Calculated properties

1. a shorted capacitor of wurtzite ZnO (0001) between Ti-ended TiN(111) electrodes, 8 cation planes thick, rock-salt TiN strained to fit the film, single domain: r2SCAN+rVV10 (remark: this method missed its lab check; an interface reacted; sensitive to the k-mesh; carriers spilled into the film in r2SCAN+rVV10, so barriers and fields reflect a pinned band edge, not the interface; includes any change in the interface's bonding) change in the electron barrier on polarization switching (pointing away from the electrode minus toward it) -0.51 eV, effective screening length -0.026 Å
2. rutile GeO2, N-N pair (N_{O}–N_{O}), q = -1, point group C1: HSE06 at r2SCAN's lattice mean distance from N to 3 Ge neighbours (for the defect's N with the shorter distance to its nearest Ge) 1.826 Å, mean distance from N to 3 Ge neighbours (for the defect's N with the longer distance to its nearest Ge) 1.907 Å
3. Al(Me-amd)I adsorbed on Al-terminated Ni2Al3(10-11), Me-amd: N,N'-dimethylacetamidinate: optB88-vdW//rev-vdW-DF2 (remark: the same calculation in rev-vdW-DF2 missed its lab check) formation energy (against Al(s), CH4(g), NH3(g), HI(g) and H2(g)) -0.44 eV
4. free-standing ZrO2 slab (parent phase: polar orthorhombic Pca21, orientation: (001), cation layers: 6), c-axis polarization, (1×2) surface cell, passivated with 2 OH⁻ at the positive polar face and 2 H⁺ at the negative polar face, 1 Al on Zr sites plus 1 F on O sites in a 53 Å² cell, dopants mid-film: PBEsol on r2SCAN+rVV10 geometries (remark: not checked against measurements; includes a rearrangement of a face; sensitive to the arrangement of H; its sign can depend on which middle layer the dopants took) change on doping in the vacuum-level step (polarization's positive face minus polarization's negative face) -1.40 eV
5. InGaZnO4 (space group P2/m), Re on Ga's site, Ga and Zn ordered in rows, charge +1, spin 3/2, about C1 symmetry, nucleus: O with 1 Re at 1.93 Å and 2 Zn at 1.98 to 2.07 Å, 1.93 Å from the atom with the most spin: DD-PBE0 on HSE06 geometries isotropic ¹⁷O hyperfine coupling a -9.03 MHz, axial ¹⁷O hyperfine coupling b (A∥ = a + 2b) 5.33 MHz, quadrupole coupling eQVzz/h of ¹⁷O -4.53 MHz, net spin on the atom (in its Voronoi cell) 0.153 electrons
6. interstitial carbon near the 4H-SiC(0001)/Al2O3 interface, 5.4 Å from interface 2 into the 4H-SiC, C-face (000-1) 4H-SiC in contact with Al2O3, 1×C + 2×Si bonds for Q = +2, 4×Si bonds for Q = -2: TASK (remark: one site in one model; the defect moves or rebonds away from this site; its depth differs with its charge; the same calculation in HSE06 missed its lab check) effective correlation energy U (charge -1) -0.08 eV
7. homogeneous gas reaction in which CuI oxidatively adds H2O to afford CuH(OH)I: ωB97M-V//ωB97X-D3(BJ) Eckart tunneling factor at the highest transition state (100 °C, triplet path) 2.7, Eckart tunneling factor at the highest transition state (200 °C, triplet path) 1.8, Eckart tunneling factor at the highest transition state (300 °C, triplet path) 1.5, Eckart tunneling factor at the highest transition state (400 °C, triplet path) 1.3
8. SrO-terminated (001) surface of tetragonal SrTiO3, bare before adsorbing 5.0 HCl per nm², reaction HCl(g) → HCl(surface, split or whole), 1.21 nm² slab cell: r2SCAN+rVV10 (remark: not checked against measurements; a rebuilt layer, which a real surface needn't reach) mean reaction energy (from zero up to this coverage) -2.21 eV, mean reaction energy (from 2.5 per nm² up to this coverage) -1.95 eV